DFT results

Crystal  Symmetry  Theory  Shear modulus [GPa]  E-modulus [GPa]  Negative ratio of transverse to axial strain  Density ρ [g/cc]  K [GPa]  A^U
Sr$_{2}$PtIrN$_{2}$ (strontium platinum iridium nitride)  Pmmm, #47  DFT-r2SCAN  53.3  138  0.30  8.75  101  2.8